- m-HfO2, C in an interstitial position, net spin 1 μB at charge +3 and 0 μB at charge +2, in a metastable form at charge +3: DD-r²SCAN (remark: one charge is never the lowest (negative U); such values missed their lab check) vertical emission energy if radiative (electron capture at charge +3) 3.56 eV